Computed values

V3ZrB4 (Pmm2, #25)
functional: DFT (r2SCAN)
N(EF): 0.31 per eV per atom

NiBiSe (P3m1, #156)
functional: r2SCAN+rVV10
N(EF): 0.42 per eV per atom

U3Ba2S8 (C2/m, #12)
functional: r2SCAN+rVV10
N(EF): 0.31 per eV per atom

Al6CuSi2 (P-62m, #189)
functional: DFT (r2SCAN)
N(EF): 0.34 per eV per atom

Remeika phase Sn13Ir4Sm3
functional: DFT (r2SCAN)
N(EF): 0.34 per eV per atom

LaFe10Si2 (Immm)
functional: DFT (r2SCAN)
N(EF): 0.58 per eV per atom

Nb2Ta2BaO6 (P4/mmm, #123)
functional: DFT (r2SCAN)
N(EF): 0.18 per eV per atom

Zn4Mg3Sc (I4/mmm, #139)
functional: DFT (r2SCAN)
N(EF): 0.37 per eV per atom

Zn2Zr6Mg (C2/m, #12)
functional: DFT (r2SCAN)
N(EF): 0.87 per eV per atom

AuCu4Ca2As3 (P-4m2, #115)
functional: DFT (r2SCAN)
N(EF): 0.32 per eV per atom

AuRa4 (Pm-3m, #221)
functional: DFT (r2SCAN)
N(EF): 0.47 per eV per atom

AgCu2Pd6 (Fmmm, #69)
functional: DFT (r2SCAN)
N(EF): 0.83 per eV per atom

Ca5Si3 (I4/mcm, #140)
functional: DFT (r2SCAN)
N(EF): 0.25 per eV per atom

ZrZn2 (P63/mmc)
functional: DFT (r2SCAN)
N(EF): 0.26 per eV per atom

NiNdP (P63/mmc, #194)
functional: DFT (r2SCAN)
N(EF): 0.61 per eV per atom

VPd6Ag (P4/mmm)
functional: DFT (r2SCAN)
N(EF): 0.94 per eV per atom